{"compound": "CdCu₂SiSeS₃", "space_group": "Cm", "system": "fluorine on the sulfur site, Wyckoff 4b, (x, y, z) = (0.36, 0.28, 0.23)", "method": "HSE06", "(+1/0) defect level above the top of the valence band [eV]": 1.91, "(+1/0) defect level below the bottom of the conduction band [eV]": 0.18, "(0/-1) defect level above the top of the valence band [eV]": 1.98, "(0/-1) defect level below the bottom of the conduction band [eV]": 0.11}